First-principles data

D022 NbAl3 (I4/mmm) by r2SCAN → r2SCAN full-QHA average linear CTE at 300 K 8.8 ×10⁻⁶ K⁻¹, absolute ratio of negative- to positive-Grüneisen mode contributions to thermal expansion at 300 K, calculated with r²SCAN 0.0 %
GaCa₅Ge₂ (I4/mcm, #140) by r2SCAN → formation energy -0.61 eV atom⁻¹
D022 Al₃V (I4/mmm, #139), (100) surface plane by r2SCAN → electron work function 4.44 eV
Fe₃Zn₄Ag₃S₁₀ (Pmm2, #25) by r2SCAN → formation energy -0.59 eV atom⁻¹